Computed values

TiO2 in the rutile structure, (110) film strained 50% of the way to the lattice of SnO2, space group Ima2, the ideal rutile cell's axes a ≤ b / r²SCAN+rVV10 (remark: not checked against measurements; the cell is polar, so this may be a frozen ferroelectric's response; undoped rutile TiO2 comes out much too soft) / ionic polarization from formal charges 23.3 μC/cm²